With PET-MAD-S 1.6 (machine-learned potential), we obtain for MgCdB4 in Fmmm a speed of sound (shear waves, polycrystal) of 4.170 km s⁻¹ and a Debye temperature from elastic constants of 635.8 K.

Calculations on RbLiPtF6 in P-31c, no. 163 with PET-MAD-S 1.6 (machine-learned potential) yield a speed of sound (shear waves, polycrystal) of 1.766 km s⁻¹ and a Debye temperature from elastic constants of 230.7 K.

With DFT-LDA, we obtain for Pt4AuNi5 in P4/mmm, no. 123 (remark: doubtful) a speed of sound (shear waves, polycrystal) of 2.363 km s⁻¹ and a Debye temperature from elastic constants of 338.8 K.

Calculations on AlMnNi2C in P4/mmm with GGA-PBEsol yield a speed of sound (shear waves, polycrystal) of 4.224 km s⁻¹ and a Debye temperature from elastic constants of 643.4 K.

Calculations on MnRu5Ga4 in P4/mmm, no. 123 (lattice parameters set to MnCo5Ga4 values) with r²SCAN yield a speed of sound (shear waves, polycrystal) of 3.837 km s⁻¹ and a Debye temperature from elastic constants of 563.2 K.

With r²SCAN, we obtain for CaTl2I4 in C2/m a speed of sound (shear waves, polycrystal) of 1.129 km s⁻¹ and a Debye temperature from elastic constants of 107.0 K.

With GGA-PBEsol, we obtain for CrRh2Ni9 in P4/mmm, no. 123 a speed of sound (shear waves, polycrystal) of 3.285 km s⁻¹ and a Debye temperature from elastic constants of 491.2 K.

Calculations on Ba10N4SeS3 in P1, no. 1 with GGA-PBEsol yield a speed of sound (shear waves, polycrystal) of 1.623 km s⁻¹ and a Debye temperature from elastic constants of 175.0 K.

With PET-OMat-S (machine-learned potential), we obtain for La4GeP2Se in P-1, no. 2 a speed of sound (shear waves, polycrystal) of 2.488 km s⁻¹ and a Debye temperature from elastic constants of 269.4 K.

Calculations on TiRu2Ni in P4/mmm, no. 123 (lattice parameters set to WRu2Ni values) with r²SCAN yield a speed of sound (shear waves, polycrystal) of 3.148 km s⁻¹ and a Debye temperature from elastic constants of 442.4 K.

With GGA-PBEsol, we obtain for Na2HI in P4/mmm, no. 123 a speed of sound (shear waves, polycrystal) of 1.964 km s⁻¹ and a Debye temperature from elastic constants of 216.4 K.

With GGA-PBEsol, we obtain for In2AlNAs2 in Imm2 a speed of sound (shear waves, polycrystal) of 2.304 km s⁻¹ and a Debye temperature from elastic constants of 278.8 K.

With GGA-PBEsol, we obtain for CsAsH in C2/m a speed of sound (shear waves, polycrystal) of 1.244 km s⁻¹ and a Debye temperature from elastic constants of 136.4 K.

Calculations on Sc2ZrCo3 in P4/mmm with r²SCAN (remark: doubtful) yield a speed of sound (shear waves, polycrystal) of 3.335 km s⁻¹ and a Debye temperature from elastic constants of 438.0 K.

With r²SCAN, we obtain for Ta5Mn4Fe in P4/mmm, no. 123 a speed of sound (shear waves, polycrystal) of 2.897 km s⁻¹ and a Debye temperature from elastic constants of 398.1 K.

With PET-OMAD-S (machine-learned potential), we obtain for K4CdZnSn2 in Cm, no. 8 a speed of sound (shear waves, polycrystal) of 1.479 km s⁻¹ and a Debye temperature from elastic constants of 149.3 K.

With GGA-PBEsol, we obtain for BaZn2Si in Pmmn, no. 59 a speed of sound (shear waves, polycrystal) of 2.317 km s⁻¹ and a Debye temperature from elastic constants of 275.8 K.

With r²SCAN, we obtain for YMnC in P42/mmc, no. 131 (remark: not the ground state) a speed of sound (shear waves, polycrystal) of 3.693 km s⁻¹ and a Debye temperature from elastic constants of 478.1 K.

With r²SCAN, we obtain for In2Ga2S5Se in C2, no. 5 a speed of sound (shear waves, polycrystal) of 2.305 km s⁻¹ and a Debye temperature from elastic constants of 281.1 K.

Calculations on MgIn2Se2S2 in C2, no. 5 with GGA-PBEsol yield a speed of sound (shear waves, polycrystal) of 1.905 km s⁻¹ and a Debye temperature from elastic constants of 213.0 K.

With GGA-PBEsol, we obtain for MgCdZn2O4 in Pm, no. 6 a speed of sound (shear waves, polycrystal) of 2.498 km s⁻¹ and a Debye temperature from elastic constants of 358.2 K.

Calculations on BaAg2 in Cmmm, no. 65 with HISS yield a speed of sound (shear waves, polycrystal) of 1.491 km s⁻¹ and a Debye temperature from elastic constants of 157.9 K.

With SevenNet-l3i5 (machine-learned potential), we obtain for Cu2HgSnTe4 in Ama2, no. 40 a speed of sound (shear waves, polycrystal) of 1.473 km s⁻¹ and a Debye temperature from elastic constants of 156.9 K.

With GGA-PBEsol, we obtain for CdCr2VO6 in R3, no. 146 a speed of sound (shear waves, polycrystal) of 3.546 km s⁻¹ and a Debye temperature from elastic constants of 545.6 K.

Calculations on FrTlMnF5 in Pmmm, no. 47 with GGA-PBEsol yield a speed of sound (shear waves, polycrystal) of 1.351 km s⁻¹ and a Debye temperature from elastic constants of 164.9 K.

With HSE, we obtain for Pt2CoAl4 in P4/mmm, no. 123 a speed of sound (shear waves, polycrystal) of 2.849 km s⁻¹ and a Debye temperature from elastic constants of 384.6 K.

Calculations on MnPd2PtNi4 in P4/mmm, no. 123 with r²SCAN yield a speed of sound (shear waves, polycrystal) of 2.618 km s⁻¹ and a Debye temperature from elastic constants of 373.0 K.

With MACE-MPA-0 (machine-learned potential), we obtain for BeCu2PbSe4 in Ama2, no. 40 a speed of sound (shear waves, polycrystal) of 1.628 km s⁻¹ and a Debye temperature from elastic constants of 191.9 K.

Calculations on SrAg3 in Pmmn, no. 59 with GGA-PBEsol yield a speed of sound (shear waves, polycrystal) of 1.550 km s⁻¹ and a Debye temperature from elastic constants of 180.6 K.

With PET-OMat-S (machine-learned potential), we obtain for VZnHgGa in I4/mmm, no. 139 a speed of sound (shear waves, polycrystal) of 1.948 km s⁻¹ and a Debye temperature from elastic constants of 256.7 K.

Calculations on Fe13CoIr2 in P4/mmm, no. 123 with GGA-PBEsol yield a speed of sound (shear waves, polycrystal) of 3.040 km s⁻¹ and a Debye temperature from elastic constants of 446.7 K.

With PET-MAD-S 1.6 (machine-learned potential), we obtain for Hf4Ag3PdCu4 in Cmmm a speed of sound (shear waves, polycrystal) of 1.721 km s⁻¹ and a Debye temperature from elastic constants of 226.9 K.